Q: What does LDA on r²SCAN+rVV10 geometries give for a free-standing (100) film of 8 cation layers cut from tetragonal (P42/nmc) ZrO2 (indexed on a 3.6 × 3.6 × 5.2 Å cell, with 1 HCl taken up on each face per 37 Å² cell) (remark: not checked against measurements)?
A: The surface formation energy (mean of both faces, relative to the crystal and free HCl at 0 K) is 0.60 J/m², the excess energy over the bulk monoclinic (P21/c) polymorph and free HCl molecules at 0 K is 229.9 meV per cation and the bulk energy of the parent phase with respect to monoclinic P21/c bulk is 54.7 meV per cation.

Q: What does one-shot HSE06 on r²SCAN+rVV10 orbitals and geometries give for an unsupported (101) nanosheet comprising 5 cationic layers of t-HfO₂ (P42/nmc) (hkl in the 3.6 × 3.6 × 5.2 Å cell setting, 1 HF/45 Å² adsorbed on each face) (remark: not checked against measurements)?
A: The surface formation energy (mean of both faces, relative to the crystal and free HF at 0 K) is 0.39 J/m², the excess energy over the bulk monoclinic (P21/c) polymorph and free HF molecules at 0 K is 264.0 meV per cation, the bulk energy of the parent phase with respect to monoclinic P21/c bulk is 155.5 meV per cation and the E_ads per HF on the clean slab (negative if exothermic) is -2.271 eV.